Calculated properties

Compound, Space group, System, Functional, Remark, Result
reaction 1/2 Al(C2H5)3(g) + 1/2 [Cu(Me-amd)]2(g) → Cu(s) + 1/2 Al(Me-amd)(C2H5)2(g) + 1/2 HMe-amd(g) + 1/2 C2H4(g), -, "HMe-amd: N,N'-dimethylacetamidine, Me-amd: N,N'-dimethylacetamidinate", CCSD(T) with measured sublimation enthalpies, -, reaction enthalpy at 298 K -0.55 eV
zinc blende gallium monophosphide, No. 216, "defect pair of the hydrogen interstitial and a zinc-on-gallium substitution (H_i–Zn_Ga), charge -1, spin 1/2, about Cs symmetry, nucleus: Ga with 4 P at 2.37 to 2.58 Å, with the most spin", HSE06, this charge is never the stable one; the isotropic part lacks core polarization, isotropic ⁶⁹Ga hyperfine coupling a 1719 MHz; axial ⁶⁹Ga hyperfine coupling b (A∥ = a + 2b) 59.8 MHz